| compound | system | theory | remark | transition level above valence band of Ge (+1/-1) [eV] |
|---|---|---|---|---|
| a Ge dangling bond (backed by three Ge) near the interface of Al2O3 on Ge(001) | 0.3 Å into the Ge from interface 1, the upper (001) face of Ge against Al2O3 | HISS | one site in one model; one charge is only metastable; includes a wider rearrangement of the stack; the same calculation in HSE06 failed its lab check on Si and SiC | 1.18 |